Formula, Space group, Theory, Remark, Formation energy [eV per atom]
TiCoGe2Si2, R3m, r2SCAN meta-GGA, -, -0.2
Zn2Mg3Se2Te3, R3m, DFT (PBEsol), -, -0.7
GaScSeTe2, R-3m, SevenNet-l3i5 (machine-learned potential), doubtful: it includes the strain energy of another functional's geometry, -0.8
GaHg2CuSe4, I-4, HSE06 hybrid DFT, -, -0.5
Y2Cu3Zn, Cm, r2SCAN meta-GGA, -, -0.3
SnGe5C2, R3m, PET-MAD-S 1.6 (machine-learned potential), -, 0.5
Ba3GeO5, P-43m, r2SCAN+D3(BJ), doubtful: it includes the strain energy of another functional's geometry, -2.7
YKSeTe, R3m, DFT (PBEsol), -, -1.6
Al4GaN5, I-4, PET-MAD-S 1.6 (machine-learned potential), -, -1.4
GaAl4Sb4As, Imm2, PET-MAD-S 1.6 (machine-learned potential), -, -0.3
NbS2Cl2, C2/m, HSE06+D3(BJ), -, -1.2
RaAlInBr6, R3, r2SCAN+D3(BJ), -, -1.6